| formula | space group | method | remark | energy of mixing from YCd and LuCd in the Pm-3m structure [meV/atom] |
|---|---|---|---|---|
| Y2LuCd3 | P-3m1 | DFT-LDA | doubtful: it includes the strain energy of another functional's geometry | -0.115 |